Computed values

[GGA-PBEsol] Al3Sc [Pm-3m], randomly placed Cl atoms on Al sites, 2.9 per 100 lattice sites, or 4% of the Al sites: DOS at EF = 0.36 states/(eV atom)
[GGA-PBEsol] cubic Mo [Im-3m, cubic], Ag randomly substituted for Mo, 6.0 for every 100 atomic sites of the perfect crystal: DOS at EF = 0.62 states/(eV atom)
[r²SCAN on PBEsol geometries] cubic Ru-Al compound RuAl [Pm-3m, cubic], P randomly substituted for Al, 11.8 defects per 100 lattice sites, i.e. 24% of the Al sublattice: DOS at EF = 0.45 states/(eV atom)
[RPBE on rescaled r²SCAN geometries] OsSi [Pm-3m], free-standing 0.48 nm diameter [110] nanowire, 6 atoms per repeat, as Os3Si3 (remark: partly reconstructed from the ideal cut): smearing-broadened DOS(EF) for an in-gap Fermi level = 0.378 states/(eV atom)
[PBEsol + non-self-consistent spin-orbit coupling on rescaled r²SCAN geometries] TaSi2 [P6222], free-standing 0.37 nm thick (10-10) film, 5 atomic layers, both faces Si-terminated and cut 0.66 Å above the next Si layer: DOS at EF = 0.521 states/(eV atom)
[RPBE on rescaled r²SCAN geometries] MoP [P-6m2], free-standing 0.65 nm thick (11-20) film, 4 atomic layers, with 5.6 Cl atoms/nm² adsorbed in an ordered layer on the top face (remark: functionals differ widely on its moments): DOS(EF) normalised by the number of atoms in the conductor = 0.879 states/(eV atom)
[PBEsol + non-self-consistent spin-orbit coupling on rescaled r²SCAN geometries] cubic molybdenum silicide (Mo3Si) [Pm-3n, cubic], suspended (111)-oriented film, 0.74 nm in thickness,, 11-atomic-layer slab with two Si-terminated surfaces: DOS at EF = 0.820 states/(eV atom)
[PBEsol on rescaled r²SCAN geometries] HfSi2 [Cmcm], free-standing 0.97 nm thick (010) film, 6 atomic layers, both faces Si-terminated and cut 2.10 Å above the next Hf layer: DOS at EF = 0.716 states/(eV atom)
[LDA on PBEsol geometries] TiSi2 [Fddd], randomly placed Re atoms on Ti sites, 11.9 per 100 lattice sites, or 36% of the Ti sites: DOS at EF = 0.35 states/(eV atom)
[LDA on PBEsol geometries] hexagonal Ru [P63/mmc, hexagonal], F randomly substituted for Ru, 3.1 for every 100 atomic sites of the perfect crystal (remark: many defects may have changed form on relaxing): DOS at EF = 0.82 states/(eV atom)
[GGA-PBEsol] cubic W [Im-3m, cubic], Rh randomly substituted for W, 12.0 for every 100 atomic sites of the perfect crystal: DOS at EF = 0.70 states/(eV atom)
[RPBE on rescaled r²SCAN geometries] tetragonal Os-Al compound Os2Al3 [I4/mmm, tetragonal], freestanding NW (wire axis ∥ [110], D = 0.99 nm), modeled as a periodic Al15Os10 cell of 25 atoms (remark: partly reconstructed from the ideal cut; functionals differ widely on its moments): DOS at EF = 0.743 states/(eV atom)